Simulation summary

r²SCAN+rVV10 run on a-SiCN:H with 21 at.% H (modeled as Si46N32C26H28), one CH4 molecule, at one cell's bottleneck, in a ring of 10 Si, 6 C and 4 N atoms, centred 1.82 Å from the nearest atom of the undisturbed glass, closest contact H to H 1.73 Å (remark: not checked against measurements; the glass is a bond-switching model; for the intact gas, which may also react with the glass; counted from a lower form of the glass) finished: energy barrier for diffusion along the easiest path through the glass (highest point minus lowest-energy site) = 1.32 eV
rev-vdW-DF2 on r²SCAN+rVV10 geometries run on non-crystalline SiBCN with 8 atom % H (represented by Si28B24N54C8H10), one Xe atom, at one cell's bottleneck, in a ring of 8 Si, 3 B and 11 N atoms, centred 1.71 Å from the nearest atom of the undisturbed glass, closest contact Xe to H 2.51 Å (remark: not checked against measurements; the glass is a bond-switching model; counted from a lower form of the glass) finished: energy barrier for diffusion along the easiest path through the glass (highest point minus lowest-energy site) = 3.49 eV
r²SCAN on r²SCAN+rVV10 geometries run on ZnSnO3 with an amorphous structure, one H2O molecule (remark: not checked against measurements; a learned potential made the glass; for the intact gas, which may also react with the glass; may be too low, as a cell with no path isn't counted; in some cells the energy may include a settling of the glass, or a lower site may be missing) finished: barrier to diffusion (highest point of the easiest path through the glass, relative to the lowest site, median from one cell) = 3.10 eV
PBE0-D3(BJ) on r²SCAN+rVV10 geometries run on LaAlO3 with an amorphous structure, one Kr atom, at one cell's bottleneck, in a ring of 1 Al, 4 La and 5 O atoms, centred 1.32 Å from the nearest atom of the undisturbed glass, closest contact Kr to O 2.73 Å (remark: not checked against measurements; a learned potential made the glass; bonds of the glass change; a lower path may be missing; counted from a lower form of the glass) finished: energy barrier for diffusion along the easiest path through the glass (highest point minus lowest-energy site) = 4.01 eV
r²SCAN on r²SCAN+rVV10 geometries run on HfAl2O5 with an amorphous structure, one N2 molecule, at one cell's bottleneck, in a ring of 4 Al, 1 Hf and 5 O atoms, centred 1.92 Å from the nearest atom of the undisturbed glass, closest contact N to Hf 2.29 Å (remark: not checked against measurements; a learned potential made the glass; for the intact gas, which may also react with the glass; counted from a lower form of the glass) finished: energy barrier for diffusion along the easiest path through the glass (highest point minus lowest-energy site) = 2.42 eV
rev-vdW-DF2 on r²SCAN+rVV10 geometries run on Ta3N5 with an amorphous structure, one Ar atom, at one cell's bottleneck, in a ring of 5 Ta and 5 N atoms, centred 1.78 Å from the nearest atom of the undisturbed glass, closest contact Ar to N 2.44 Å (remark: not checked against measurements; a learned potential made the glass; bonds of the glass change; a lower path may be missing; counted from a lower form of the glass) finished: energy barrier for diffusion along the easiest path through the glass (highest point minus lowest-energy site) = 3.92 eV
r²SCAN on r²SCAN+rVV10 geometries run on amorphous GeSe2, one CO molecule (remark: not checked against measurements; a learned potential made the glass; in some cells a lower path may be missing, or counted from a lower form of the glass, or one of the path's saddles is unconfirmed, so the barrier may be too low, or what the saddle joins is unconfirmed, or the top is approximate, as no saddle converged) finished: median E_a for diffusion (highest transition state on the easiest route through the glass vs. the most stable site, n = 5 cells) = 0.75 eV
r²SCAN on r²SCAN+rVV10 geometries run on amorphous As2Se3, one NH3 molecule (remark: not checked against measurements; a learned potential made the glass; in some cells one of the path's saddles is unconfirmed, so the barrier may be too low, or a lower path may be missing, or counted from a lower form of the glass) finished: median E_a for diffusion (highest transition state on the easiest route through the glass vs. the most stable site, n = 5 cells) = 1.12 eV